Q: What does r2SCAN+U give for CeTiO$_3$Cl (C2/m)?
A: The hole effective mass along b is 28 m_e.

Task: estimate the r2SCAN+rVV10 result for C$_{10}$H$_{10}$N$_4$NiS$_4$ (C2/c).
Answer: hole effective mass along b 3.6 m_e, hole effective mass at 16° from [101] 11 m_e and hole effective mass at 24° from [10−1] 17 m_e

Q: What does r²SCAN give for InNbF$_6$ (R-3m)?
A: The hole effective mass m$_h$* in the (001) plane is 1.4 m_e and the c-axis hole mass m$_h$,c is 1.5 m_e.

Task: estimate the r2SCAN+rVV10 result for CsK2Ag3Bi2 (R-3m).
Answer: hole effective mass m$_h$* in the (001) plane 0.79 m_e and c-axis hole mass m$_h$,c 0.37 m_e

Q: What does r²SCAN give for RbDy(CO$_3$)$_2$ (C2/c)?
A: The hole effective mass at 15° from [101] is 2.2 m_e, the hole effective mass along b is 3.7 m_e and the hole effective mass at 2° from [10−1] is 16 m_e.

Task: estimate the r2SCAN+rVV10 result for UOBr$_4$ (I4/m).
Answer: hole effective mass m$_h$* in the (001) plane 2.5 m_e and c-axis hole mass m$_h$,c 1.4 m_e

Q: What does r2SCAN+U give for Ca2CeMoO6 (P21/c)?
A: The hole effective mass along b is 1.5 m_e, the hole effective mass along a is 2.1 m_e and the hole effective mass perpendicular to the ab plane is 16 m_e.

Q: What does r2SCAN+U give for InCrO4 (Cmcm)?
A: The hole effective mass along a is 2.8 m_e and the c-axis hole mass m$_h$,c is 7.5 m_e.